At the PBEsol on r²SCAN geometries level, one impact of a neutral 5 eV Cl atom on Si(100)-(2×1), with one F on each dimer atom (incident along the normal, on a line that passes 1.31 Å from Si 2.5 Å below the top and 0.63 Å from Si 3.9 Å below the top, slab at 0 K, at the moment of the greatest force on the projectile) (remark: not checked against measurements; one trajectory, not a mean) shows an E$_{pot}$ relative to the resting slab plus the isolated projectile of 1.33 eV.
At the r²SCAN level, one impact of a neutral 15 eV He atom on bare W(100) slab (incident along the normal, on a line that passes 0.19 Å from W 1.5 Å below the top and 0.21 Å from W 4.7 Å below the top, slab at 0 K, at the moment of the greatest force on the projectile) (remark: not checked against measurements; one trajectory, not a mean) shows an E$_{pot}$ relative to the resting slab plus the isolated projectile of 13.96 eV.
According to PBEsol on r²SCAN geometries, one impact of a neutral 6.8 eV Xe atom on bare Pt(111) (incident at 45° from the normal, on a line that passes 1.63 Å from Pt at the top and 1.95 Å from Pt at the top, slab at 0 K, at the moment of the greatest force on the projectile) (remark: not checked against measurements; one trajectory, not a mean) has an E$_{pot}$ relative to the resting slab plus the isolated projectile of 2.06 eV.
At the r²SCAN+rVV10 on r²SCAN geometries level, one impact of a neutral 50 eV Ar atom on clean (-111) surface of monoclinic HfO$_2$ (incident along the normal, aimed at a point 0.1 Å from the middle of the widest gap between the top atoms, on a line that passes 0.30 Å from O 2.0 Å below the top and 1.78 Å from Hf 1.5 Å below the top, slab at 0 K, at the moment of the greatest force on the projectile) (remark: not checked against measurements; one trajectory, not a mean) shows an E$_{pot}$ relative to the resting slab plus the isolated projectile of 21.75 eV.
According to RPBE on r²SCAN geometries, one impact of a neutral 5 eV F atom on bare Cu(111) slab (snapshot at peak force on a projectile launched straight down at a 0 K slab, toward a spot 0.1 Å from the highest Cu atom, on a line 0.10 Å from a top Cu and 1.36 Å from another Cu 2.1 Å below the top) (remark: not checked against measurements; one trajectory, not a mean) has an E$_{pot}$ relative to the resting slab plus the isolated projectile of 4.07 eV.
At the r²SCAN level, one impact of a neutral 14 eV Ar atom on graphite(0001) (incident at 60° from the normal, on a line that passes 1.79 Å from C at the top and 1.37 Å from C at the top, slab at 0 K, at the moment of the greatest force on the projectile) (remark: not checked against measurements; one trajectory, not a mean) shows an E$_{pot}$ relative to the resting slab plus the isolated projectile of 2.66 eV.